formula	symmetry	theory	result
LiTlMnCl6	#149	r2SCAN+U+rVV10	mean Bader basin volume (Li) 3.5 Å³; mean Bader basin volume (Tl) 18.1 Å³; mean Bader basin volume (Mn) 11.1 Å³; mean Bader basin volume (Cl) 27.9 Å³
V6Mo3Cr	#11	r2SCAN meta-GGA	states at the Fermi level 0.89 per eV per atom
SrTe2O6	P312	r2SCAN meta-GGA	nearest neighbours (Te–O) 1.94 Å; nearest neighbours (Sr–O) 2.57 Å
K2UZrO6	Fm-3m	r2SCAN meta-GGA	mean Bader charge (K) 0.85 e; mean Bader charge (U) 3.00 e; mean Bader charge (Zr) 2.68 e; mean Bader charge (O) -1.23 e
Sr2Rh4ZnSn3	#115	r2SCAN meta-GGA	interband ε2 (3 eV) 7.9; interband ε2 (5 eV) 4.2
Tutton salt Tl2Co(SeO4)2·6H2O	-	r2SCAN+U	net moment 0.10 μB per atom
Sr2AgZn6Al	#12	r2SCAN meta-GGA	states at the Fermi level per eV per atom of its element (Sr 4d) 0.84; states at the Fermi level per eV per atom of its element (Ag 4d) 0.051; states at the Fermi level per eV per atom of its element (Zn 3d) 0.008; states at the Fermi level per eV per atom of its element (Al 3p) 0.49
Mg4RhPt2Au	#166	r2SCAN meta-GGA	resistivity times mean free path along worst axis 9.91 ×10⁻¹⁶ Ω m²
BaAs2	#14	r2SCAN+rVV10	electron density of states mass 0.49 m_e; effective density of conduction states at 300 K 8.5e+18 per cm³; distance to the next conduction band 0.27 eV; hole mass 0.97 m_e; hole density of states mass 1.5 m_e; effective density of valence states at 300 K 4.6e+19 per cm³
Y2Si3	#44	r2SCAN meta-GGA	nearest neighbours (Si–Si) 2.31 Å; nearest neighbours (Y–Si) 2.94 Å
Li3Y2MnS6	P-1	r2SCAN meta-GGA	energy above hull 41 meV/atom; cohesive energy 4.59 eV/atom; density 3.21 g/cm³
V2CrSi	#40	r2SCAN meta-GGA	mean Bader basin volume (V) 10.4 Å³; mean Bader basin volume (Cr) 11.9 Å³; mean Bader basin volume (Si) 16.2 Å³